Task: estimate the HISS result for ordered MnAl0.5Ga0.5 (space group #123).
Answer: calculated energy gap 0.00 eV